With r²SCAN ΔSCF on r²SCAN+rVV10 geometries, we obtain for a Hf atom (bonded to 4 I, and to 3 Co of the surface) of intact adsorbed HfI4 on bare Co(0001) (coverage 1.19 per nm²) (remark: not checked against measurements; about the mean of a spin-split line; less sure for a transition metal in a compound) a work-function-corrected Hf 4f7/2 binding energy shift vs. Hf with 4 bonded I neighbours in HfI4 vapour (Φ of the adsorbate-free surface added) of -2.80 eV, a hafnium 4f7/2 chemical shift (initial-state part, relative to hafnium bonded to 4 I in HfI4 vapour, after adding the work function of the surface without adsorbates) of -0.33 eV and a final-state (FS) term of the Hf 4f7/2 CLS (ref. Hf bound to 4 I in HfI4 gas, adsorbate-free surface WF added) of -2.47 eV.
With binary-encounter-Bethe (BEB) theory on G0W0 levels//ωB97X-D3(BJ), we obtain for gaseous GaH3(NCMe) (name: (acetonitrile)trihydridogallium) (remark: this method missed its lab check) a maximum total electron-impact ionization cross section of 10.9 Å².
With HSE06, we obtain for a Fe_i center in gallium nitride (net spin moment: 4 μB for charge +2, 3 μB for charge +1) a mass-weighted displacement ΔQ between charge states +2 and +1 of 1.91 amu^½ Å and a largest atomic displacement between the +2 and +1 charge states of 0.13 Å.
Calculations on F on O's site next to P on Si's site in ZrSiO4 (I41/amd) (charge +1, spin 1/2, about Cs symmetry) with PBEsol on HSE06 geometries (remark: this charge is never the stable one) yield a combined contribution of all fluorine atoms to the net spin magnetisation of 0.00 electrons, a combined contribution of all oxygen atoms to the net spin magnetisation of 0.47 electrons, a combined contribution of all phosphorus atoms to the net spin magnetisation of 0.46 electrons, a combined contribution of all silicon atoms to the net spin magnetisation of 0.02 electrons and a combined contribution of all zirconium atoms to the net spin magnetisation of 0.05 electrons.
With rev-vdW-DF2, we obtain for CH3F* → CH3* + F* on the Al-terminated NiAl(100) surface (remark: this method missed its lab check; a structure isn't fully relaxed; the program warned about an electronic state) an activation barrier relative to the adsorbed reactant of 0.26 eV and an E_TS − E(gas-phase reactant) of -0.14 eV.
Calculations on As on Mg's site in MgO (Fm-3m) (neutral, 1 unpaired electron, 1e20 defects/cm³) with PBEsol (partly with r²SCAN force constants) + T-matrix and Boltzmann transport (remark: the same calculation in r2SCAN missed its lab check; leaves out scattering by the defect's spin or reorientation) yield a ⟨τ_ph-def⁻¹⟩ at 2 THz (IFC perturbation only) of 1.6 ns⁻¹, a ⟨τ_ph-def⁻¹⟩ at 3 THz (IFC perturbation only) of 9.5 ns⁻¹, a ⟨τ_ph-def⁻¹⟩ at 4 THz (IFC perturbation only) of 35 ns⁻¹, a ⟨τ_ph-def⁻¹⟩ at 6 THz (IFC perturbation only) of 160 ns⁻¹, a ⟨τ_ph-def⁻¹⟩ at 8 THz (IFC perturbation only) of 110 ns⁻¹ and a ⟨τ_ph-def⁻¹⟩ at 12 THz (IFC perturbation only) of 160 ns⁻¹.
With ωB97M-V//r²SCAN+rVV10, we obtain for the ligand transfer F* + HCOOH → HCOO* + HF, which hands HCOO to a top Zr atom (originally bonded to 6 F) on β-ZrF4(100) surface (1.54 nm² surface cell) (remark: r2SCAN+rVV10 missed its lab check on barriers; the saddle may be that of another motion) a ΔE‡ relative to the adsorbed state of 1.31 eV, a transition-state energy relative to the separated reactants of -0.27 eV and an energy barrier of the back reaction from the adsorbed products of 0.04 eV.
Calculations on CH3CH2O adsorbed on Mo(110) precovered with 2.3 (EtCp) per nm² (1.75 nm² cell) with optB88-vdW//rev-vdW-DF2 (remark: the same calculation in rev-vdW-DF2 missed its lab check on clean surfaces; the clean surface's cell may differ in width) yield a coverage-induced change in adsorption energy from the clean surface (positive if weaker) of 0.18 eV.